We ran r2SCAN with hybrid band edges on amorphous Zr₀.₉Sr₀.₁O₁.₉ on a 4H-SiC substrate (remark: a learned potential made the glass; this method failed a lab check: barrier for electrons) and found that its electron barrier is 0.298 eV. We ran r2SCAN+rVV10 on a lead(100) [Fm3̄m]/boron nitride (0001) [P6₃/mmc] stack (remark: this method failed a lab check: work of separation) and found that its work of separation is 0.32 J/m². When a niobium nitride (101̄0) [P6̄m2]/germanium telluride (112̄0) [R3m] stack is calculated with r2SCAN+rVV10 (remark: this method failed a lab check: work of separation), the work of separation is 0.70 J/m². We ran r2SCAN+rVV10 on a LaGa₂(101̄1) [P6/mmm]/BaNbO₃(110) [Pm3̄m] stack and found that its work of separation is 1.64 J/m², its shortest distance across is 2.29 Å and its contact potential is 0.60 eV. We ran r2SCAN+rVV10 with HSE06 band edges on Au(111) on SrF2(110) (fluorite structure) and found that its electron barrier is 5.08 eV. When zinc selenide (110) [F4̄3m] grown on InGaP₂(100) [P4̄m2] [zincblende (110)] is calculated with HSE06 (remark: not checked against measurements), the valence offset (film less substrate) is -0.59 eV and the conduction offset (film less substrate) is -0.04 eV. We ran HSE06 + SOC on the gallium antimonide/CdSeTe (Te content 6.25%) interface grown on ZnTe(110) (remark: this method failed a lab check: barrier for electrons) and found that its electron barrier from the first layer into the second is -0.677 eV. We ran HSE06 on TiC(111)/4H-SiC(0001̄) contact with interfacial O_C substitution (incorporated dose: 3.05x10^14 at/cm2) (remark: a lone dopant may differ; an idealized interface; the same calculation in r2SCAN failed its lab check on Si and Ge) and found that its segregation energy (from the interior of 4H-SiC) is -2.73 eV, its segregation energy (from the interior of TiC) is 1.25 eV, its partition energy (inside TiC less inside 4H-SiC) is -3.98 eV and its shift of the electron barrier (doped less clean) is 0.15 eV.